Simulation summary

Task: estimate the scalar-relativistic Hartree-Fock result for an isolated pair of neutral N and Lu atoms (lowest electronic state found, head-on collision, by centre-of-mass energy) (remark: not checked against measurements).
Answer: turning-point distance for a collision energy of 1 eV 1.561 angstrom, turning-point distance for a collision energy of 3 eV 1.468 angstrom, turning-point distance for a collision energy of 10 eV 1.279 angstrom, turning-point distance for a collision energy of 30 eV 1.071 angstrom, turning-point distance for a collision energy of 100 eV 0.850 angstrom and turning-point distance for a collision energy of 300 eV 0.655 angstrom